Computed values

Compound & Space group & Method & Result \\
\hline
monoclinic Cu5Ag & P2/m & r²SCAN & lattice constant a 3.701 Å; lattice constant b 3.701 Å; lattice constant c 5.747 Å; density 9.467 g/cm³; mean distance to the nearest neighbour 2.540 Å; mean distance from Ag to its 12 nearest neighbours 2.631 Å \\
monoclinic Cu2ZnCdV2O8 & C2/m & r²SCAN & lattice constant a 8.787 Å; lattice constant b 5.804 Å; lattice constant c 6.408 Å; density 5.434 g/cm³; mean distance to the nearest neighbour 1.818 Å; β of the conventional cell 90.35 ° \\